First-principles data

* Fe2Si (P-62m): DFT-PBEsol DOS near E_F (about ±0.2 eV) 0.668 states/eV per atom, spin polarization around the Fermi energy -52.97 %, maximum site-projected spin moment 2.206 μ_B
* (100)-oriented PdZn3 surface (I4/mmm), 5.7 Å film: DFT-r2SCAN DOS near E_F (about ±0.2 eV) 0.334 states/eV per atom
* Zr4PtCu, film, in (100) orientation,, about 10 Å thick, with Nb for the outermost Zr: DFT-HSE06 DOS near E_F (about ±0.2 eV) 0.727 states/eV per atom
* (11-20)-oriented Pt2SnBi surface (P-6m2), 10.6 Å film: r2SCAN+SOC (remark: doubtful) DOS near E_F (about ±0.2 eV) 0.479 states/eV per atom
* Ru2PtNiAl4 (R-3m): rev-vdW-DF2 DOS near E_F (about ±0.2 eV) 0.399 states/eV per atom
* Ni4Zn, (110) film, about 12 Å thick ({210} on the underlying cubic axes), with Co for the outermost Ni: DFT-HSE06 DOS near E_F (about ±0.2 eV) 0.244 states/eV per atom, spin polarization around the Fermi energy 3.09 %, maximum site-projected spin moment 2.356 μ_B
* (010)-oriented V3C2 surface (Cmcm), 13.9 Å film: DFT-PBEsol DOS near E_F (about ±0.2 eV) 0.577 states/eV per atom
* Y4Ag2ZnAl (R-3m), (10-10) surface, 5.8 Å film: DFT-HSE06 DOS near E_F (about ±0.2 eV) 0.595 states/eV per atom
* (100)-oriented Ti3Au4Al surface (I4/mmm), 6.6 Å film: HISS DOS near E_F (about ±0.2 eV) 0.265 states/eV per atom, spin polarization around the Fermi energy 0.18 %, maximum site-projected spin moment 1.508 μ_B
* (010)-oriented VMoAs4 surface (Cm), 8.2 Å film: BEEF-vdW DOS near E_F (about ±0.2 eV) 0.436 states/eV per atom
* (110)-oriented NbRh4Al5 surface (P4/mmm), 4.2 Å film: DFT-HSE06 (remark: doubtful: the k-mesh, or the interpolation on it, may be too coarse) DOS near E_F (about ±0.2 eV) 0.292 states/eV per atom
* (110)-oriented In3Te surface (P4/mmm), 11.1 Å film: DFT-HSE06 (remark: doubtful) DOS near E_F (about ±0.2 eV) 0.280 states/eV per atom
* SrLaCoH6 (F-43m), (110) surface, 10.3 Å film: PBEsol+SOC DOS near E_F (about ±0.2 eV) 0.353 states/eV per atom, maximum site-projected spin moment 0.593 μ_B, maximum absolute site-resolved orbital moment m_orb 0.028 μ_B
* (010)-oriented Sc3GeTe2 surface (C2/c), 6.0 Å film: DFT-HSE06 DOS near E_F (about ±0.2 eV) 0.393 states/eV per atom
* LaAuN (P4/nmm), (100) surface, 9.1 Å film: DFT-r2SCAN DOS near E_F (about ±0.2 eV) 0.213 states/eV per atom
* MoPt3 (Pmmm), (110) surface, 9.0 Å film: HSEsol DOS near E_F (about ±0.2 eV) 0.646 states/eV per atom